DFT results

ReAlGe [P4/nmm], (110) facet, slab: large by RPBE → ΔE_Cl (RPBE) -1.22 eV, energy of adsorption of OH (GGA-RPBE) -0.48 eV, DFT-RPBE adsorption energy of atomic chlorine minus that of OH -0.74 eV
Mo5Al22 [Fdd2], (010) surface by RPBE → ΔE_Cl (RPBE) -1.37 eV
Ti$_4$N$_5$ [P-1], slab: large by RPBE → ΔE_Cl (RPBE) -0.85 eV
Mg$_2$Zr$_3$Zn$_2$ [I4/mmm], (001) facet by RPBE → ΔE_Cl (RPBE) -1.87 eV, energy of adsorption of OH (GGA-RPBE) -1.19 eV, DFT-RPBE adsorption energy of atomic chlorine minus that of OH -0.68 eV